| compound | symmetry | theory | incompressibility [GPa] |
|---|---|---|---|
| PbFCl-type CaHCl | P4/nmm | DFT-r2SCAN | 44 |
| lanthanum yttrium platinum silicide (LaYPt2Si2) | P-3m1, No. 164 | DFT-r2SCAN | 117 |